Calculated properties

PBE predicts that Ga3Sb2PAs4 [#160] has an average DOS within approximately ±0.2 eV of the Fermi level of 0.237 states/eV per atom.
GFN1-xTB (tight binding) gives B4P2AsSb [Pmm2] a computed Eg of 1.14 eV.